At the BEEF-vdW level, HgSbAs(11-20) surface in #156 (slab thickness = 4.0 Å) shows a calculated lowest direct bandgap of 0.179 eV.
According to rVV10, a Te atom occupying a Cu lattice site in CuSiO3 in #51 (1 of 8 replaced) (remark: not the ground state) has a net spin magnetic moment per cell of 5 μ_B and a maximum spin magnetic moment on a single atom of 0.580 μ_B.
At the BLYP level, Pt12NbAl17 in #162 shows a DOS within ~0.4 eV of EF of 0.284 states/eV per atom.
According to PBEsol, MgPtCuIn(110) surface in #216 (slab thickness = 4.5 Å) has a DOS within ~0.2 eV of EF of 0.518 states/eV per atom.
At the LDA level, K2SCl6 in #12 (remark: doubtful: it includes the strain energy of another functional's geometry) shows an enthalpy of formation of -1.25 eV per atom.
According to PBEsol, a neutral Ti antisite on the W site (site 2 of 2) in W2TiSi2C5 in #160 (supercell of 40 atoms) has a DOS within ~0.4 eV of EF of 0.388 states/eV per atom.
At the rVV10+SOC level, UNI in #129 shows a magnetic moment per atom of 0.57 Bohr magnetons per atom.
According to PBEsol, LaCoPoO6(11-20) surface in #149 (slab thickness = 5.2 Å) has a CBM depth below vacuum of 5.49 eV.
According to HSE06, a Nb atom occupying a Ta lattice site in Ta2Ru5As in #55 (1 of 8 replaced) has a DOS within ~0.4 eV of EF of 0.284 states/eV per atom.
At the MS-B86bl level, the (110) surface of Ir4PtAl5 in P4/mmm (8.3 Å film) shows a work function φ of 5.03 eV.
According to r²SCAN, InGa2P2As in #44 has a mean atomic volume of 22.8 Å^3/atom.
According to HSE06, a Hg atom occupying a Tl lattice site in TlBr in #194 (1 of 18 replaced) (remark: doubtful: it includes the strain energy of another functional's geometry) has an energy of substitution of 1.85 eV.
At the RS-DDH level, a Nb atom occupying a W lattice site in WMoSe2Te2 in #164 (1 of 6 replaced) (remark: doubtful) shows a net spin magnetic moment per cell of 0.500 μ_B and a maximum spin magnetic moment on a single atom of 0.109 μ_B.
According to r²SCAN+SOC, TaNb2W2Mo(010) surface in #65 (slab thickness = 11.4 Å) has a work function φ of 4.70 eV.
According to r²SCAN+SOC, a neutral As interstitial in B6P3AsSb2 in Cm (36-atom cell, from the pure elements) has a formation energy of 6.44 eV.
At the r²SCAN+rVV10 level, Nb4NiInC2(11-20) surface in #187 (slab thickness = 4.7 Å) shows a surface energy of 2.65 J m-2.